According to PBEsol, a perovskite cell of 4 SrTiO₃ units with 1 of its strontium atoms replaced by barium ((001) film at -2% biaxial strain, space group Cmm2, pseudocubic axes a ≤ b, single domain at 0 K and fixed strain) (remark: the same calculation in r2SCAN+rVV10 missed its lab check; for one orientation of the dopants; the cell is polar, so this may be a frozen ferroelectric's response; r2SCAN+rVV10 missed a lab check of how strain shifts anatase's soft mode; omits the quantum motion that keeps real SrTiO3 non-polar) has an induced out-of-plane polarisation at a field of 1 MV/cm, in the softer sense of 4.53 μC/cm² and a volumetric energy storage density (ESD) at 1 MV/cm across the film thickness in the softer bias polarity of 2.32 J/cm³. At the HSE06 level, Si dangling bond back-bonded to two Si and one O near the HfO₂/Si(001) interface (0.6 Å deep in Si, interface 2, bottom Si(001)/HfO₂ interface) (remark: one site in one model) shows a net magnetic moment (spin only) in charge state 0 of 1 μB, a Si–O bond length, the shortest bond of the Si atom, in charge state 0 of 1.636 angstrom, an IAO charge of the Si atom, charge state 0 of 0.52 e and a max. Hirshfeld spin per atom (Si, q = 0) of 0.55 μB. According to scalar-relativistic MP2, a free pair of neutral cadmium and tellurium atoms (state: lowest found, energy reference: free atoms) (remark: not checked against measurements) has an E_int at R = 0.7 Å of 1150.3 eV, an E_int at R = 1 Å of 286.5 eV, an E_int at R = 1.1 Å of 181.3 eV, an E_int at R = 1.2 Å of 115.1 eV, an E_int at R = 1.3 Å of 73.62 eV and an E_int at R = 1.4 Å of 47.35 eV. According to RPBE//rev-vdW-DF2, the reaction AlH3* + ScCl3* → AlH3Cl* + ScCl2* on Al/Sc-terminated Al3Sc(111) (remark: this method puts whole depositions too far uphill) has an energy of reaction with all species adsorbed separately of 0.90 eV.